Calculated properties

Q: What does hybrid DFT (HSE06) give for a (10-11)-oriented Ni2 Pd1 Si4 surface (R-3m) (t_film = 12.6 Å)?
A: The DOS near E_F (about ±0.2 eV) is 0.300 states/eV per atom.

Q: What does DFT (r2SCAN) give for the (10-10) surface of ErAuSn (P63mc) (4.0 Å film)?
A: The work function is 4.22 eV.